Simulation summary

Crystal	Case	Theory	Remark	Initial-state O 1s core-electron binding energy (CEBE) relative to the mean of all O atoms, averaged across the 11 with bonds to 1 In and 2 Ga [eV]	Mean O 1s core-level binding-energy shift for the 18 sites with 1 In, 1 Ga and 1 Zn nearest neighbors (initial state, relative to the mean of all O sites) [eV]	Mean O 1s core-level binding-energy shift for the 6 sites with 1 In, 1 Ga and 2 Zn nearest neighbors (initial state, relative to the mean of all O sites) [eV]	Initial-state O 1s core-electron binding energy (CEBE) relative to the mean of all O atoms, averaged across the 5 with bonds to 1 In and 2 Zn [eV]
amorphous InGaZnO4 with a low mass density of 4.75 g cm⁻³	96 O atoms, quenched, defect-free, sample ID 1	r²SCAN	not checked against measurements; a learned potential made the glass	0.25	-0.15	0.13	-0.35